monoclinic MoSeTe in P2₁/m was studied in PBE+D3(BJ), where its calculated Eg equals 0.00 eV.

An atomically thin sheet of In₂SeS was studied in RPBE, where its calculated widest DOS gap near the Fermi level EF equals 1.949 eV and its calculated energy of the lowest unoccupied state relative to the highest occupied state equals 1.949 eV.

ScGeBiTe4 in R3m was studied in DFT-LDA, where its volume per atom equals 28.8 Å3/atom.

monoclinic Ge₂BiSbTe₅(010) in Cm (t_film = 9.2 Å) was studied in GGA-PBE, where its average nearest-neighbor distance equals 2.824 Å, its distance between the top and bottom atomic planes of the slab equals 6.818 Å and its shortest interatomic distance equals 2.697 Å.

Nb substituting for Hf in HfMoC2 in P-3m1 (1 in 9) was studied in GGA-PBE, where its cell parameter a equals 3.140 Å, its c lattice constant equals 5.556 Å, its average distance from the impurity site to the 6 nearest atoms equals 2.308 Å and its per-atom volume change ΔV/V0 equals -0.696 %.

Within PBE+D3, the (001) facet of orthorhombic barium carbonate (BaCO₃) in Pnma (t_film = 8.9 Å) is found to have an ionization energy of 4.04 eV.

Within DFT-LDA, a neutral Sb_{Ga} center in rhombohedral InGaAsSb in R3m (supercell of 52 atoms) is found to have a density of electronic states g(E) within roughly 0.4 eV on either side of the Fermi level of 0.136 states/eV per atom.

Within HSE, a sheet of PtS2 in P-3m1 (1 layer) is found to have an ionization energy of 7.10 eV.